DFT results

rev-vdW-DF2 run on SnGe3SSe3 (Pm), +1.2% uniaxial strain along [010] finished: maximum distance from Ge to its first-shell neighbors = 2.632 Å, mean ε_trans = -0.498 %
PBEsol run on orthorhombic nickel monogermanide (No. 62), -2% (001) biaxial strain finished: maximum distance from Ge to its first-shell neighbors = 2.496 Å, strain along the (001) plane normal = 2.708 %
LDA run on Ge₃Si₃N₈ (No. 44), -1.5% (001) biaxial strain finished: maximum distance from Ge to its first-shell neighbors = 1.998 Å, strain along the (001) plane normal = 1.179 %
PBEsol run on Pt₃Ge (No. 12), under 6 GPa pressure finished: maximum distance from Ge to its first-shell neighbors = 2.568 Å, (V − V0)/V0 = -2.381 %
LDA run on W2MoGeSi5 (Fmm2), +2.4% biaxial strain in the (001) plane finished: maximum distance from Ge to its first-shell neighbors = 2.692 Å, strain along the (001) plane normal = -0.812 %
PBEsol run on Si5GeN8 (Pm), -1.6% biaxial strain in the (100) plane finished: maximum distance from Ge to its first-shell neighbors = 1.830 Å, strain along the (100) plane normal = 1.215 %
PBE run on HfFe₅Sn₂Ge₂ (No. 8), +3% (100) biaxial strain finished: maximum distance from Ge to its first-shell neighbors = 3.119 Å, strain along the (100) plane normal = -1.950 %
PBEsol run on In2GeSiO7 (Cm), +1.6% biaxial strain in the (100) plane finished: maximum distance from Ge to its first-shell neighbors = 1.772 Å, strain along the (100) plane normal = -1.789 %